Calculated properties

| Formula | System | Method | Remark | Result |
|---|---|---|---|---|
| bare W(110) | reaction MoCl5 → MoCl4* + Cl* at a full inhibitor layer of 1-hexyne (bound by BuCCH → C6H9* + ½ H2; 5.4 per nm²), 1.48 nm² cell, gas at 10 Pa | transition-state theory on r2SCAN+rVV10 | not checked against measurements; an unconfirmed saddle; the top may be a constrained point on the way into the layer; with estimated vibrations | log10 of the reverse rate constant in s⁻¹ at 400 °C 8.2 |
| clean TiN(100) | reaction Ru(EtCp)2 → C14H17Ru* + H* (by C-H scission, on the surface's metal atoms; Ru(EtCp)2 = bis(ethylcyclopentadienyl)ruthenium) at a full inhibitor layer of butylamine (bound by BuNH2 → C4H10N* + ½ H2; 5.6 per nm²), surface cell area 1.78 nm², p = 10 Pa | transition-state theory on optB88-vdW//r2SCAN+rVV10 | not checked against measurements; a higher saddle may lie on the way; from a constrained structure, not a true saddle; other bonds change too; with estimated vibrations | log10 of the reverse rate constant in s⁻¹ at 250 °C 9.1; log10 of the fraction of impinging molecules that react at 250 °C -26.5 |